Simulation summary

non-crystalline SiOₓ of composition x = 1.5 (Si44O66 cell), reaction Si-Si + HCl → Si-Cl + H-Si of one molecule with one Si-Si bond, at one 2.3 Å bond picked for a low transition state, with the attacked Si bonded to 2 O and 2 Si, and the leaving Si to 3 O and 1 Si at angles of 107°, 108° and 116° to the bond, with the molecule beside it, before it reacts
functional: r2SCAN+rVV10
remark: the glass is a bond-switching model
distance d between the Si at the site of attack and the leaving Si: 2.30 Å
Si···Cl separation of the attacked centre and the guest molecule's Cl: 3.51 Å
distance between the Cl of the molecule and the transferred H: 1.30 Å
leaving Si–transferred H separation: 3.98 Å

a-Si:H supercell of composition H12Si108 (hydrogen atomic fraction 10%), reaction Si-Si + CH3OH → Si-OCH3 + H-Si of one molecule with one Si-Si bond, at one 2.47 Å bond picked for a low transition state, with the attacked Si bonded to 4 Si, and the leaving Si to 4 Si at angles of 102°, 104° and 135° to the bond, in the product
functional: r2SCAN+rVV10
remark: a learned potential made the glass
distance d between the Si at the site of attack and the leaving Si: 3.31 Å
Si···O separation of the attacked centre and the guest molecule's O: 1.69 Å
distance between the O of the molecule and the transferred H: 2.36 Å
leaving Si–transferred H separation: 1.50 Å